Computed values

formula; space group; case; method; result
Mg₃ZnSe₂S₂; Pm; (2,2) superlattice; HSE; "ρ 3.167 g/cm³; mean NN distance 2.431 Å; length of lattice vector a 5.728 Å; lattice parameter b 8.114 Å; unit-cell edge length c 8.130 Å; lattice parameter β (conventional cell) 90.01 degrees"
Ti₃Ge; Pm-3n; -; HSE; calculated band gap 0.00 eV
La₂CoPdGe₄Si₂; P4mm; (2,2) superlattice; r²SCAN; density of states N(E) averaged over approximately E_F ± 0.4 eV 0.325 states/eV per atom
Sc3GeS2; Immm; -; HSE12+SOC; density of states N(E) averaged over approximately E_F ± 0.4 eV 0.231 states/eV per atom